r²SCAN+rVV10 predicts that Mg$_{4}$Sb$_{2}$Te in I$\bar{4}$2d has a mass density of 4.64 g/cm^3, an E$_{hull}$ (compound itself excluded from the hull) of 105 meV/atom and a cohesive energy of the solid of 2.73 eV atom⁻¹.
DFT-r2SCAN gives Lu$_{5}$Pd$_{4}$Si$_{6}$ in Immm a mass density of 9.14 g/cm^3, an E$_{hull}$ (compound itself excluded from the hull) of -31 meV/atom, a cohesive energy of the solid of 5.38 eV atom⁻¹ and a DOS(E$_{F}$) of 0.24 per eV per atom.
DFT-r2SCAN predicts that ordered Li$_{2}$Mg$_{0.5}$Hg$_{0.5}$ in P2$_{1}$/m has a mass density of 3.85 g/cm^3, an E$_{hull}$ (compound itself excluded from the hull) of 13 meV/atom, a cohesive energy of the solid of 1.61 eV atom⁻¹ and a DOS(E$_{F}$) of 0.43 per eV per atom.
r²SCAN+rVV10 gives CdBeS$_{2}$ in I$\bar{4}$2d a mass density of 4.09 g/cm^3, an E$_{hull}$ (compound itself excluded from the hull) of 29 meV/atom and a cohesive energy of the solid of 3.82 eV atom⁻¹.